* ordered Sn$_{0.5}$Ge$_{0.5}$Te$_{0.5}$Se$_{0.5}$, 2D form: MACE-MPA-0 (machine-learned potential) energy of mixing from SnGeSe2 and SnGeTe2 as such sheets 2.250 meV/atom